Formula	Symmetry	Method	Calculated band gap Eg [eV]	experiment
hexagonal HfS2	P63/mmc	HSE	1.9	HfS2 (P-3m1): band gap = 1.9 eV
orthorhombic YInTe2	Amm2	HSE	0.3	-
triclinic HfZr3O8	P-1	HSE	5.3	-
monoclinic C12H14N4O4Zn	C2/c	HSE	4.7	-